Calculated properties

pyrochlore Cd2Re2O7 / optB88-vdW / site-resolved spin magnetic moment of Re: 0.00 μB